| Compound | Case | Method | Remark | Result |
|---|---|---|---|---|
| cubic BN | Zn on the B site, net charge +1, S = 1 spin state, roughly trigonal (C_3v) | HSE06 | - | net spin on all the B atoms -0.02 electrons; net spin on all the N atoms 1.88 electrons; net spin on all the Zn atoms 0.14 electrons |
| gallium nitride GaN | complex formed by B on the Ga site and P on the N site, +1 charge state, S = 1/2, symmetry close to Cs | HSE06 | this charge is never the stable one | net spin on all the B atoms 0.06 electrons; net spin on all the Ga atoms 0.04 electrons; net spin on all the N atoms 0.54 electrons; net spin on all the P atoms 0.35 electrons |
| magnesium oxide MgO | complex formed by B on the Mg site and F on the O site, -1 charge state, S = 1/2, symmetry close to Cs | DD-PBE0 on HSE06 geometries | - | net spin on all the B atoms 0.65 electrons; net spin on all the F atoms 0.01 electrons; net spin on all the Mg atoms 0.11 electrons; net spin on all the O atoms 0.23 electrons |